{"compound": "diffusion of the pair of substitutional P and a vacancy on Si sites along the (112)[1-10] symmetric tilt grain boundary in C11b MoSi2", "method": "DFT-PBEsol", "remark": "not checked against measurements", "segregation energy relative to the same defect in bulk MoSi2 (negative = favourable) [eV]": -2.09}
{"compound": "diffusion of the interstitial C along the coincidence interface of tetragonal MoSi2(110) with Ti-terminated TiN(111)", "system": "matched at 4:9 surface cells, rotated by 0.1°, TiN strained by 0.9% and 0.6%", "method": "DFT (r2SCAN)", "remark": "this method missed its lab check; an idealized interface", "segregation energy relative to the same defect in bulk MoSi2 (negative = favourable) [eV]": -3.68}